Computed values

formula & system & theory & remark & result \\
\hline
one Mo atom on free-standing monolayer 1H-MoS2 with Nb in place of one Mo & at the energy maximum along the penetration reaction coordinate & r2SCAN+rVV10 & - & out-of-plane distance from the centre plane of the sheet 0.07 Å; QTAIM charge of Mo 0.98 e; Mo magnetic moment (Hirshfeld) 0.04 μB; N↑ − N↓ 1 μB; shortest Mo-S distance 2.32 Å; nearest-neighbour Mo-Mo distance 2.37 Å \\
one K atom on free-standing monolayer 1H-WS2 with one W vacancy & where it lands & r2SCAN+rVV10 & this method missed its lab check & out-of-plane distance from the centre plane of the sheet 3.90 Å \\
single gold atom on free-standing graphene with a triple vacancy & at its energetically most favourable site & r2SCAN+rVV10 & - & out-of-plane distance from the centre plane of the sheet 0.08 Å; QTAIM charge of Au 0.56 e; Au magnetic moment (Hirshfeld) 0.03 μB; N↑ − N↓ 1 μB; shortest Au-C distance 1.94 Å \\
one Sn atom on free-standing monolayer 1H-TaS2 with two S vacancies, one in each face and as close as they can be & where it lands & rev-vdW-DF2 & the same calculation in r2SCAN+rVV10 missed its lab check & out-of-plane distance from the centre plane of the sheet 2.68 Å \\
one Pt atom on a perfect, vacancy-free 1H-NbS$_2$ ML sheet (freestanding) & at the energy maximum along the penetration reaction coordinate & rev-vdW-DF2 & - & out-of-plane distance from the centre plane of the sheet 1.16 Å; QTAIM charge of Pt -0.20 e; Pt magnetic moment (Hirshfeld) 0.00 μB; N↑ − N↓ 0 μB; shortest Pt-S distance 2.30 Å; shortest Pt-Nb distance 2.58 Å \\
one Cr atom on free-standing graphene with a divacancy whose 4 rim atoms each carry one H & at its deepest site & r2SCAN+rVV10 & a lower state that displaces an atom of the sheet isn't counted & out-of-plane distance from the centre plane of the sheet 0.52 Å; QTAIM charge of Cr 1.16 e; shortest Cr-H distance 1.89 Å; shortest Cr-C distance 2.03 Å \\
lone chromium atom on a free-standing one-layer 1H-NbS$_2$ membrane with one vacant S column (two S atoms missing) & at the energy maximum along the penetration reaction coordinate & rev-vdW-DF2 & - & out-of-plane distance from the centre plane of the sheet 0.22 Å; QTAIM charge of Cr 0.40 e; Cr magnetic moment (Hirshfeld) 2.04 μB; N↑ − N↓ 2.72 μB; shortest Cr-Nb distance 2.35 Å; shortest Cr-S distance 2.43 Å \\
one He atom on free-standing graphene with a ten-atom hole (two fused rings) whose 8 rim atoms each carry one H & in the van der Waals well & r2SCAN+rVV10 & - & out-of-plane distance from the sheet's midplane 1.98 Å; in-plane distance from the defect centre 0.05 Å; QTAIM charge of He 0.00 e; smallest separation between the guest helium and any hydrogen atom of the host sheet 2.90 Å; smallest separation between the guest helium and any carbon atom of the host sheet 3.67 Å; largest atomic shift in the 2D host lattice 0.04 Å \\
one Ga atom on a perfect, vacancy-free 1H-MoSe$_2$ ML sheet (freestanding) & at the energy maximum along the penetration reaction coordinate & r2SCAN+rVV10 & - & out-of-plane distance from the centre plane of the sheet 0.78 Å; QTAIM charge of Ga 0.62 e; Ga magnetic moment (Hirshfeld) 0.06 μB; N↑ − N↓ 1 μB; shortest Ga-Se distance 2.27 Å; shortest Ga-Mo distance 2.47 Å \\
Mo single atom on freestanding graphene with a one-hexagon pore whose 6 edge atoms are singly passivated by H & at the energy maximum along the penetration reaction coordinate & r2SCAN+rVV10 & - & out-of-plane distance from the centre plane of the sheet 0.04 Å; QTAIM charge of Mo 1.08 e; Mo magnetic moment (Hirshfeld) 2.22 μB; N↑ − N↓ 2 μB; shortest Mo-C distance 1.93 Å; energy penalty for distorting the sheet 6.71 eV \\
Sn (single atom) / pristine free-standing graphene & relaxed adsorption geometry & r2SCAN+rVV10 & this method missed its lab check & out-of-plane distance from the centre plane of the sheet 2.81 Å \\
Fe adatom on free-standing DV-graphene with 4 rim C atoms exchanged for O & relaxed adsorption geometry & r2SCAN+rVV10 & this method missed its lab check & out-of-plane distance from the centre plane of the sheet 0.63 Å \\
single Au atom on free-standing ML 1T-HfSe$_2$ with a top-bottom Se vacancy pair at the shortest possible separation & relaxed adsorption geometry & r2SCAN+rVV10 & this method missed its lab check & out-of-plane distance from the centre plane of the sheet 1.43 Å \\
Rh single atom on freestanding graphene with a one-hexagon pore whose 6 edge atoms are singly passivated by H & relaxed adsorption geometry & r2SCAN+rVV10 & this method missed its lab check & out-of-plane distance from the centre plane of the sheet 1.59 Å \\
one Ne atom on free-standing pristine monolayer 1T-PtSe2 & in the van der Waals well & r2SCAN+rVV10 & - & out-of-plane distance from the sheet's midplane 4.16 Å; QTAIM charge of Ne -0.01 e; smallest separation between the guest neon and any selenium atom of the host sheet 3.51 Å; largest atomic shift in the 2D host lattice 0.00 Å; total m$_{spin}$ 0.00 μB \\
single Cr atom on free-standing ML 1T-SnS$_2$ with a top-bottom S vacancy pair at the shortest possible separation & at the energy maximum along the penetration reaction coordinate & r2SCAN+rVV10 & - & out-of-plane distance from the centre plane of the sheet 0.18 Å; QTAIM charge of Cr 0.86 e; Cr magnetic moment (Hirshfeld) 3.75 μB; N↑ − N↓ 4 μB; shortest Cr-S distance 2.37 Å; shortest Cr-Sn distance 2.59 Å \\
one Rh atom on free-standing pristine monolayer 1H-MoS2, at 4% biaxial tension & where it lands & r2SCAN+rVV10 & this method missed its lab check & out-of-plane distance from the centre plane of the sheet 2.64 Å \\
one Ti atom on free-standing monolayer h-BN with a single B vacancy whose 3 rim atoms are replaced by O & at the transition state for passing through & r2SCAN+rVV10 & - & out-of-plane distance from the centre plane of the sheet 1.47 Å; QTAIM charge of Ti 0.86 e; Ti magnetic moment (Hirshfeld) 2.56 μB; N↑ − N↓ 2 μB; shortest Ti-O distance 1.93 Å; energy penalty for distorting the sheet 4.59 eV \\
one manganese atom on an unsupported, defect-free monolayer of 1T-TiS$_2$ & relaxed adsorption geometry & r2SCAN+rVV10 & this method missed its lab check & out-of-plane distance from the centre plane of the sheet 2.40 Å \\
one Cu atom on free-standing monolayer 1H-MoS2 with O in place of both S atoms of one column & where it lands & r2SCAN+rVV10 & this method missed its lab check & out-of-plane distance from the centre plane of the sheet 2.61 Å \\
lone iron atom on a free-standing one-layer 1H-NbS$_2$ membrane with one vacant S column (two S atoms missing) & relaxed adsorption geometry & rev-vdW-DF2 & the same calculation in r2SCAN+rVV10 missed its lab check & out-of-plane distance from the centre plane of the sheet 1.11 Å \\
lone molybdenum atom on a free-standing one-layer 1H-WS$_2$ membrane with one vacant S column (two S atoms missing) & at the energy maximum along the penetration reaction coordinate & r2SCAN+rVV10 & - & out-of-plane distance from the centre plane of the sheet 0.45 Å; QTAIM charge of Mo 0.17 e; Mo magnetic moment (Hirshfeld) 0.00 μB; N↑ − N↓ 0 μB; shortest Mo-W distance 2.22 Å; shortest Mo-S distance 2.65 Å \\
one N atom on free-standing pristine monolayer 1H-WS2 & at the transition state for passing through & r2SCAN+rVV10 & bonds of the sheet break open & out-of-plane distance from the sheet's midplane 0.70 Å; QTAIM charge of N -1.28 e; magnetic moment in the PAW sphere of N 0.03 μB; smallest separation between the guest nitrogen and any sulfur atom of the host sheet 1.70 Å; smallest separation between the guest nitrogen and any tungsten atom of the host sheet 2.00 Å; largest atomic shift in the 2D host lattice 0.34 Å \\
lone Al atom on free-standing graphene with a single C vacancy, strained by +6% biaxially & relaxed adsorption geometry & r2SCAN+rVV10 & this method missed its lab check & out-of-plane distance from the centre plane of the sheet 0.01 Å \\
one tungsten atom on an unsupported, defect-free monolayer of 1T-HfSe$_2$ & at the energy maximum along the penetration reaction coordinate & r2SCAN+rVV10 & - & out-of-plane distance from the centre plane of the sheet 0.31 Å; QTAIM charge of W 0.29 e; W magnetic moment (Hirshfeld) 0.00 μB; N↑ − N↓ 0 μB; shortest W-Se distance 2.47 Å; shortest W-Hf distance 2.56 Å \\
one zirconium atom on an unsupported, defect-free monolayer of 1T-ZrS$_2$ & at the energy maximum along the penetration reaction coordinate & r2SCAN+rVV10 & - & out-of-plane distance from the centre plane of the sheet 0.46 Å; QTAIM charge of Zr 1.78 e; shortest Zr-S distance 2.46 Å; nearest-neighbour Zr-Zr distance 2.79 Å; energy penalty for distorting the sheet 5.49 eV \\
one Cu atom on free-standing monolayer graphene with a pore from four removed atoms (one C and its three nearest neighbours) edged by 6 atoms each bearing one H & relaxed adsorption geometry & r2SCAN+rVV10 & this method missed its lab check & out-of-plane distance from the centre plane of the sheet 1.05 Å \\
single Cu atom on freestanding monolayer h-BN with one B vacancy & at the energy maximum along the penetration reaction coordinate & r2SCAN+rVV10 & - & out-of-plane distance from the centre plane of the sheet 0.50 Å; QTAIM charge of Cu 1.04 e; Cu magnetic moment (Hirshfeld) 0.00 μB; N↑ − N↓ 0 μB; shortest Cu-N distance 1.72 Å; energy penalty for distorting the sheet 0.73 eV \\
one Au atom on free-standing monolayer 1H-MoS2 with two S vacancies, one in each face and as close as they can be, at 2% biaxial tension & where it lands & r2SCAN+rVV10 & this method missed its lab check & out-of-plane distance from the centre plane of the sheet 2.05 Å \\
one Zr atom on free-standing graphene with a four-atom hole (one C and its three neighbours) & where it lands & r2SCAN+rVV10 & this method missed its lab check & out-of-plane distance from the centre plane of the sheet 0.26 Å \\
one Ni atom on free-standing monolayer 1H-WSe2 with two neighbouring empty Se columns & at the transition state for passing through & r2SCAN+rVV10 & - & out-of-plane distance from the centre plane of the sheet 0.00 Å; QTAIM charge of Ni -0.49 e; Ni magnetic moment (Hirshfeld) 0.33 μB; N↑ − N↓ 2 μB; shortest Ni-W distance 2.23 Å; energy penalty for distorting the sheet 2.19 eV \\
one Xe atom on free-standing monolayer h-BN with a four-atom hole (one N and its three neighbours) whose 6 rim atoms are replaced by O & in the van der Waals well & r2SCAN+rVV10 & - & out-of-plane distance from the sheet's midplane 2.72 Å; in-plane distance from the defect centre 0.01 Å; QTAIM charge of Xe 0.01 e; smallest separation between the guest xenon and any oxygen atom of the host sheet 3.74 Å; largest atomic shift in the 2D host lattice 0.05 Å; total m$_{spin}$ 0.00 μB \\